{"formula": "W(110) with a (2×1) array of threefold-coordinated O adatoms at a coverage of 0.5 ML", "case": "reaction aniline → C6H6N* + H* (by C-H scission, on the surface's metal atoms), lateral cell area: 1.13 nm²", "xc": "r2SCAN+rVV10", "C–H separation at the saddle point for the bond that breaks [Å]": 1.46, "lower bound on the saddle-point imaginary frequency [cm⁻¹]": 726, "zero-point energy of the transition state less that of the separated reactants [eV]": -0.09}
{"formula": "otherwise H-covered Si(001)-2×1", "case": "reaction SiH2CH3* + H* → SiH2* + CH4(g) (elimination from an adsorbed fragment; the group's CH3 leaves with the other site's H) at neighbouring atoms of two dimers in one row (Ge-SiH2CH3 and Ge-H), 2.36 nm² cell", "xc": "r2SCAN+rVV10", "d(C–H) at the TS (bond formed) [Å]": 1.22, "transition-state interatomic distance of the Si–C bond broken in the reaction [Å]": 2.12, "transition-state interatomic distance of the Ge–H bond broken in the reaction [Å]": 2.19, "lower bound on the imaginary mode frequency at the first-order saddle point [cm⁻¹]": 370}
{"formula": "Mo(110) surface, no adsorbates or surface termination groups", "case": "reaction C5H5* → C5H4* + H* (ligand's decomposition on a metal; following CpH → C5H5* + H), 1.12 nm² slab cell", "xc": "r2SCAN+rVV10", "transition-state interatomic distance of the C–H bond broken in the reaction [Å]": 1.61, "lower bound on the imaginary mode frequency at the first-order saddle point [cm⁻¹]": 1115}
{"formula": "Ir(111) surface, no adsorbates or surface termination groups", "case": "reaction C5H5* → C5H4* + H* (ligand's decomposition on a metal; following CpH → C5H5* + H), 1.02 nm² slab cell", "xc": "r2SCAN+rVV10", "transition-state interatomic distance of the C–H bond broken in the reaction [Å]": 1.56, "lower bound on the imaginary mode frequency at the first-order saddle point [cm⁻¹]": 946}
{"formula": "bare (0001) face of ruthenium", "case": "reaction PhPO3H2 → C6H6O3P* + H* (by C-H scission; PhPO3H2 = phenylphosphonic acid), lateral cell area: 1.01 nm²", "xc": "r2SCAN+rVV10", "C–H separation at the saddle point for the bond that breaks [Å]": 1.63, "lower bound on the saddle-point imaginary frequency [cm⁻¹]": 892}
{"formula": "bare (111) face of copper", "case": "reaction SiMe3(OMe) → C4H11OSi* + H* (by C-H scission; SiMe3(OMe) = methoxytrimethylsilane), lateral cell area: 0.88 nm²", "xc": "r2SCAN+rVV10", "C–H separation at the saddle point for the bond that breaks [Å]": 1.68, "lower bound on the saddle-point imaginary frequency [cm⁻¹]": 968, "zero-point energy of the transition state less that of the separated reactants [eV]": -0.17}
{"formula": "4H-SiC(0001), with one H on each top Si atom", "case": "etch step (*C)3SiH + CF3(g) → (*C)3Si• + CHF3(g) (CF3• taking H), 0.98 nm² cell", "xc": "r2SCAN+rVV10", "remark": "on the hexagonally stacked one of this polytype's two terraces", "C-H distance at the transition state (a bond that the reaction forms) [Å]": 1.67, "silicon–hydrogen separation in the transition state for the bond that breaks [Å]": 1.60, "lower-bound value of the transition structure's imaginary frequency [cm⁻¹]": 387}
{"formula": "bare (111) face of platinum", "case": "reaction HfCpCl3 → C5H4Cl3Hf* + H* (by C-H scission; HfCpCl3 = trichloro(cyclopentadienyl)hafnium), lateral cell area: 1.07 nm²", "xc": "r2SCAN+rVV10", "remark": "its electronic state is in doubt", "C–H separation at the saddle point for the bond that breaks [Å]": 1.52, "lower bound on the saddle-point imaginary frequency [cm⁻¹]": 655}
{"formula": "bare WC(0001), ending in W", "case": "reaction Ru(EtCp)2 → C14H17Ru* + H* (by C-H scission; Ru(EtCp)2 = bis(ethylcyclopentadienyl)ruthenium), lateral cell area: 0.88 nm²", "xc": "r2SCAN+rVV10", "remark": "crowded by its periodic images", "C–H separation at the saddle point for the bond that breaks [Å]": 1.48, "lower bound on the saddle-point imaginary frequency [cm⁻¹]": 1117, "zero-point energy of the transition state less that of the separated reactants [eV]": -0.40}
{"formula": "clean TiN(100)", "case": "reaction IiPr → C9H15N2* + H* (by C-H scission, on the surface's metal atoms; IiPr = 1,3-diisopropylimidazol-2-ylidene), lateral cell area: 1.16 nm²", "xc": "r2SCAN+rVV10", "C–H separation at the saddle point for the bond that breaks [Å]": 1.62, "lower bound on the saddle-point imaginary frequency [cm⁻¹]": 964, "zero-point energy of the transition state less that of the separated reactants [eV]": -0.17}
{"formula": "otherwise H-covered Ge(110)", "case": "reaction CH3* + H* → CH4(g) (recombinative desorption) at two bonded surface atoms (Ge-CH3 and Ge-H), 1.36 nm² cell", "xc": "r2SCAN+rVV10", "remark": "the surface rearranged as it relaxed", "d(C–H) at the TS (bond formed) [Å]": 1.56, "transition-state interatomic distance of the Ge–C bond broken in the reaction [Å]": 2.19, "transition-state interatomic distance of the Ge–H bond broken in the reaction [Å]": 1.95, "lower bound on the imaginary mode frequency at the first-order saddle point [cm⁻¹]": 1236}
{"formula": "H-covered diamond(111)", "case": "reaction CH3(g) + H* → CH4(g) (abstraction by a radical) at a surface C atom, 0.88 nm² slab cell", "xc": "r2SCAN+rVV10", "d(C–H) at the TS (bond formed) [Å]": 1.44, "transition-state interatomic distance of the C–H bond broken in the reaction [Å]": 1.30, "lower bound on the imaginary mode frequency at the first-order saddle point [cm⁻¹]": 1417}